First-principles data

Within DFT-LDA, Cr1 Hf1 Sb2 (space group P-3m1) ((0001) plane strained biaxially by +1%) is found to have a volume of 21.3 Å³/atom.
Al1 F5 Ni1 (space group C2/m) ((001) plane strained biaxially by -1.6%) was studied in PBEsol+U, where its volume equals 11.1 Å³/atom.
Al1 Ga1 N2 (space group P3m1) ((0001) plane strained biaxially by -3.6%) was studied in DFT (PBE), where its volume equals 10.6 Å³/atom.
Within SevenNet-l3i5 (machine-learned potential), Ge2 Mg1 O6 Zn1 (space group R3) is found to have a volume of 10.2 Å³/atom.